{"formula": "TiN", "sg": "Fm-3m", "case": "stretched equally in all directions within (111), thickness unconstrained", "xc": "r2SCAN", "biaxial modulus (at small strain) [GPa]": 604}
{"formula": "TiSi2", "sg": "Fddd", "case": "C54 structure, axes b < a < c, in biaxial tension in (010), equal strains in the plane, free along its normal", "xc": "r2SCAN", "biaxial modulus (at small strain) [GPa]": 386}
{"formula": "RuAl", "sg": "Pm-3m", "case": "stretched equally in all directions within (100), thickness unconstrained", "xc": "r2SCAN", "biaxial modulus (at small strain) [GPa]": 355}